DFT results

Q: What does PET-OMat-S (machine-learned potential) give for Zr₄SnC₂Sb (P6̄m2)?
A: The volume is 18 Å³ per atom.

Task: estimate the DFT-r2SCAN result for Pd substituting for Au (14-fold site) in Mg4Au3Cu (R-3m) (1 in 12).
Answer: density of states within about 0.4 eV of the Fermi level 0.265 states/eV per atom

Task: estimate the DFT (LDA) result for a neutral Fe interstitial in Ba2Fe2OSe2F2 (I4/mmm) (36-atom cell).
Answer: density of states within about 0.4 eV of the Fermi level 0.536 states/eV per atom, spin polarisation near the Fermi level -85.25 %, net spin moment of the cell 34 μB and largest spin moment on one atom 3.369 μB

Task: estimate the HSE06+D3(BJ) result for a Ge-for-In substitution (site 4 of 8) in In₄TeSe₂S (Pm) (substitution level 1/16) (remark: doubtful).
Answer: net spin moment of the cell 0.500 μB and largest spin moment on one atom 0.081 μB

Q: What does mBEEF give for a neutral In vacancy defect (site 2 of 3) in In₆P₂As₃Sb (P4̄m2) (24-site supercell, all Δμ = 0 relative to the elemental phases) (remark: doubtful: it includes the strain energy of another functional's geometry)?
A: The defect formation energy is 2.6 eV.

Task: estimate the SevenNet-l3i5+D3(BJ) (machine-learned potential) result for the (110) facet of MgScZrIr (F4̄3m) (14.1 Å thick film) (remark: doubtful: the cells may differ in a second way, such as a distortion that only some of them made, so their differences needn't come from the stated change).
Answer: surface energy 0.9 J/m²

Q: What does HISS give for a neutral In vacancy defect (site 1 of 2) in ScInGaN₃ (C2) (simulation box of 36 atoms)?
A: The calculated widest gap near the Fermi level is 1.934 eV, the calculated gap between filled and empty levels is 0.000 eV, the net spin moment of the cell is 3 μB and the largest spin moment on one atom is 0.663 μB.

Q: What does DFT-PBEsol give for the (0001) facet of Nb₂Co₃Zn₂ (R3̄m) (6.3 Å thick film)?
A: The net moment is 0.0 μB per atom.